Calculated properties

r2SCAN meta-GGA run on amorphous indium gallium zinc oxide with an atomic ratio of In:Ga:Zn = 2:1:2, Zn atom (with a share of the trapped electrons; neighbours O at 1.92, 1.97 and 2.08 Å; nearest metal Zn at 2.41 Å; 2.92 Å from the defect) at an O vacancy holding one H (charge -1; as H on metal; the missing O was bonded to 2 In and 2 Zn; nearest metals In at 2.2 Å, In at 2.2 Å, Zn at 2.5 Å, Zn at 2.9 Å and Zn at 3.0 Å) (remark: such values missed their lab check; a learned potential made the glass; it may ionize in a larger cell; metals trap two of the electrons, and in HSE06 such forms are almost never as stable as charge +1; includes a lasting rearrangement of the glass) finished: ⁶⁷Zn NMR quadrupolar coupling parameter C_Q = -23.9 MHz, quadrupole asymmetry parameter η = 0.33
r²SCAN with semicore states run on amorphous indium gallium zinc oxide with an atomic ratio of In:Ga:Zn = 1:1:2, Zn atom (bonded to 4 O at 1.95 to 2.15 Å), quenched, defect-free, sample ID 3 (remark: such values missed their lab check; a learned potential made the glass) finished: ⁶⁷Zn NMR quadrupolar coupling parameter C_Q = 26.8 MHz
LAK on r²SCAN geometries run on a-InGaZnO₄ at a low density of 5.53 g/cm³, Zn atom (bonded to 5 O; to 4 O without the defect; 3.97 Å from the defect) at an O vacancy (charge +2; the missing O was bonded to 2 In and 1 Ga; nearest metals In at 2.1 Å, In at 2.5 Å, Ga at 2.6 Å, Ga at 3.2 Å and Zn at 3.6 Å) (remark: such values missed their lab check; a learned potential made the glass; includes a lasting rearrangement of the glass) finished: ⁶⁷Zn NMR quadrupolar coupling parameter C_Q = -28.9 MHz
LAK on r²SCAN geometries run on amorphous indium gallium zinc oxide with an atomic ratio of In:Ga:Zn = 2:1:1, Zn atom (bonded to 4 O at 1.94 to 2.01 Å), quenched, defect-free, sample ID 2 (remark: such values missed their lab check; a learned potential made the glass) finished: ⁶⁷Zn NMR quadrupolar coupling parameter C_Q = 20.6 MHz